Calculated properties

Task: estimate the r2SCAN+rVV10 result for the reaction Zr-O + HCl → Zr-Cl + H-O of one molecule with one Zr-O bond in Zr2Al2O7 with an amorphous structure (product, typical 2.17 Å bond, attacked Zr [8 O], leaving O [1 Al, 2 Zr, 97° and 112° to the bond]) (remark: a learned potential made the glass; other bonds change too; the molecule splits at another bond first; the attacked bond doesn't fully break).
Answer: net atomic charge on the attacked Zr (Bader) 2.64 e, net atomic charge of the leaving O from Bader analysis -1.42 e, Bader effective charge of the Cl atom originating from the molecule -0.74 e and transferred-H Bader charge 0.63 e